Cs4Ti2S5 [No. 8] by GGA-PBEsol → average distance from the Ti site to its 3 nearest neighbors 2.248 Å